Computed values

## CuHgF5 (No. 12)
MS1 results
remark: doubtful: it includes the strain energy of another functional's geometry
formation energy: -1.38 eV/atom

## Zr4Cu3Ni5Sn4 (No. 215)
DFT-PBEsol results
formation energy: -0.46 eV/atom

## AgCu4In3 (No. 156)
DFT (r2SCAN) results
formation energy: 0.21 eV/atom

## TaNb3As2N2 (No. 8)
DFT (r2SCAN) results
formation energy: -0.80 eV/atom

## ZrTiV3Ir (R3m)
RPA@r2SCAN results
formation energy: -0.43 eV/atom

## TiVSi (No. 129)
MS-B86bl results
formation energy: -0.67 eV/atom

## Fr3CuAg2Sb2 (No. 12)
DFT (r2SCAN) results
formation energy: -0.34 eV/atom

## Rh2CuAl (No. 10)
OFR2 results
formation energy: -0.37 eV/atom

## Hf4NbSe5Te5 (No. 156)
PET-OMat-S (machine-learned potential) results
remark: doubtful: it includes the strain energy of another functional's geometry
formation energy: -0.97 eV/atom

## Ta3PdAu2 (No. 123)
SOGGA11 results
formation energy: -0.21 eV/atom

## Sn2Pb2SeTe3 (No. 156)
r2SCAN+rVV10 results
formation energy: -0.23 eV/atom

## GdCoGe3 (No. 107)
DFT (r2SCAN) results
formation energy: -0.49 eV/atom

## In4GaP4Sb (No. 160)
DFT (r2SCAN) results
formation energy: -0.30 eV/atom

## Sn2Ge5Se7 (No. 166)
DFT (LDA) results
formation energy: -0.34 eV/atom

## PbTe3 (P4/nmm)
MACE-MPA-0 (machine-learned potential) results
formation energy: -0.17 eV/atom

## WTi2Mo2C5 (R3m)
LAK results
remark: doubtful: it includes the strain energy of another functional's geometry
formation energy: -0.29 eV/atom

## Ti3S3Se2Te (No. 156)
HSE06+D3(BJ) results
remark: doubtful: it includes the strain energy of another functional's geometry
formation energy: -1.18 eV/atom

## K2ZrTaO6 (No. 225)
MACE-MPA-0 (machine-learned potential) results
formation energy: -2.70 eV/atom

## HfNbTe4 (P-3m1)
hybrid DFT (HSE06) results
remark: doubtful: it includes the strain energy of another functional's geometry
formation energy: -0.72 eV/atom

## In4Bi (No. 64)
DFT (r2SCAN) results
formation energy: 0.01 eV/atom

## ZrHf2SiC4 (No. 160)
PET-OMat-S (machine-learned potential) results
formation energy: -0.45 eV/atom

## VPtPdCu (No. 216)
r2SCAN+rVV10 results
formation energy: -0.24 eV/atom

## Ta8Ru3Mg (No. 123)
DFT-PBEsol results
formation energy: -0.08 eV/atom

## AuGaGeSe4 (No. 82)
DFT (LDA) results
formation energy: -0.28 eV/atom

## BaIn2SnO6 (No. 148)
DFT-PBEsol results
formation energy: -1.97 eV/atom

## NbIrAgAl (No. 131)
DFT (r2SCAN) results
formation energy: -0.22 eV/atom

## AgCu2TiSe4 (No. 121)
DFT-PBEsol results
formation energy: -0.39 eV/atom

## Ta3Ir4Al (P4/mmm)
hybrid DFT (HSE06) results
remark: doubtful: it includes the strain energy of another functional's geometry
formation energy: -0.88 eV/atom

## Ti2TaSiGe5 (No. 5)
hybrid DFT (HSE06) results
formation energy: -0.42 eV/atom

## Zr3Fe2Cu (No. 123)
MS-PBEl results
remark: doubtful: it includes the strain energy of another functional's geometry
formation energy: -0.19 eV/atom

## Ca2LiIn3Al4 (No. 115)
mBEEF results
formation energy: -0.25 eV/atom

## Fe7Pd (No. 47)
hybrid DFT (HSE06) results
remark: doubtful: it includes the strain energy of another functional's geometry
formation energy: -0.04 eV/atom